First-principles data

Formula & Space group & Functional & Calculated smallest direct gap [eV] & Calculated band gap with SOC [eV] & Density [g/cm³] & Energy above the lowest-energy combination of other phases [meV/atom] \\
\hline
Sr$_5$Ti$_2$N$_6$ & C2/c, #15 & HSE06 & 2.58 & 2.58 & 4.29 & 29 \\
Zn12TiGe5O24 & P1 & r2SCANh & 3.87 & 3.86 & 4.70 & 11 \\